With HSE06, we obtain for Zr₂NbCo₂ (Immm) (+3.6% biaxial strain in the (001) plane) a density of states within about 0.2 eV of the Fermi level of 0.603 states/eV per atom, an energy relative to the unstrained cell of 36.11 meV/atom and a mean in-plane stress, positive in tension of 9.204 GPa. Calculations on BaAgO₂ (Cmmm) (on the lattice of SrAgO2) with HSE06 yield a density of states within about 0.2 eV of the Fermi level of 0.121 states/eV per atom.